Computed values

zircon-type hafnium(IV) silicate, substitutional W impurity at the Si site; r²SCAN with HSE06 band edges (remark: a further charge may be stable); maximum stable charge state, q$_{max}$: 2 e; minimum stable charge state: -4 e
rhombohedral barium metatitanate, substitutional W impurity at the Ti site; DFT-HSE06 (remark: a further charge may be stable); maximum stable charge state, q$_{max}$: 2 e; minimum stable charge state: 0.00 e